First-principles data

Calculations on the H-elimination step cyclo[CH(CH2CH3)CH2CH2CH2CH2CH2]* → cyclo[C(CH2CH3)CH2CH2CH2CH2CH2]* + H* on an Ru(10-15) slab with rev-vdW-DF2 (remark: not checked against measurements) yield a reaction energy (each species adsorbed separately) of -0.23 eV.
Calculations on the loss of one H atom from adsorbed H2O to the Mo(110) surface, leaving OH* and H*, at an oxygen precoverage of 15.2 atoms per nm² (1.12 nm² surface supercell) with optB88-vdW//rev-vdW-DF2 (remark: not checked against measurements; the surface itself rearranges) yield a reaction energy (each species adsorbed separately) of 0.91 eV.